Simulation summary

When SrGaTlS4 (P4/nbm) is calculated with hybrid DFT (HSE06) (remark: without LO-TO splitting), the highest zone-center phonon frequency is 359 cm-1.

When Al2BAs3 (I-4m2) (on the lattice of Al2BP3) is calculated with PET-OMAD-S (machine-learned potential) (remark: without LO-TO splitting), the highest zone-center phonon frequency is 652 cm-1.

We ran DFT (r2SCAN) on Ba2Bi3 (Immm) (remark: without LO-TO splitting) and found that its highest zone-center phonon frequency is 104 cm-1.

We ran DFT (r2SCAN) on CaTi2O5 (C2) (remark: without LO-TO splitting) and found that its highest zone-center phonon frequency is 850 cm-1.

When PtS (platinous sulfide) (P42/mmc) ([100] axis strained by -1.5%, remaining dimensions unchanged) is calculated with WC (remark: without LO-TO splitting), the highest zone-center phonon frequency is 481 cm-1.

We ran DFT (PBEsol) on InSbF6 (C2/m) (remark: without LO-TO splitting) and found that its highest zone-center phonon frequency is 537 cm-1.

When In5GaP4Sb2 (C222) (under uniaxial strain of -0.5% in the [010] direction) is calculated with DFT (PBEsol) (remark: without LO-TO splitting), the highest zone-center phonon frequency is 322 cm-1.

When TiNbTaC3 (Imm2) is calculated with DFT (PBEsol) (remark: without LO-TO splitting), the highest zone-center phonon frequency is 667 cm-1.

We ran PET-OMat-S (machine-learned potential) on LiGaSe2 (lithium selenogallate) (P3m1) (remark: without LO-TO splitting) and found that its highest zone-center phonon frequency is 409 cm-1.

We ran DFT (r2SCAN) on MnFeNiGa (F-43m) (at 5 GPa) (remark: without LO-TO splitting) and found that its highest zone-center phonon frequency is 283 cm-1.

When PbSc2RuO6 (R3) is calculated with DFT (PBEsol) (remark: without LO-TO splitting), the highest zone-center phonon frequency is 618 cm-1.

When Cu3Au-type MnNi3 ([110] axis strained by +2%, remaining dimensions unchanged) is calculated with hybrid DFT (HSE06) (remark: without LO-TO splitting), the highest zone-center phonon frequency is 281 cm-1.

When ZrAuGa2 (P4/mmm) (pressurized to 1.5 GPa) is calculated with HISS (remark: without LO-TO splitting), the highest zone-center phonon frequency is 237 cm-1.

We ran DFT (PBEsol) on TiSSe (Pnma) (remark: without LO-TO splitting) and found that its highest zone-center phonon frequency is 379 cm-1.

When Na3SH (Pm-3m) is calculated with DFT (LDA) (remark: without LO-TO splitting), the highest zone-center phonon frequency is 975 cm-1.

When HfNbSi2As2 (P4mm) is calculated with PET-OMat-S (machine-learned potential) (remark: without LO-TO splitting), the highest zone-center phonon frequency is 341 cm-1.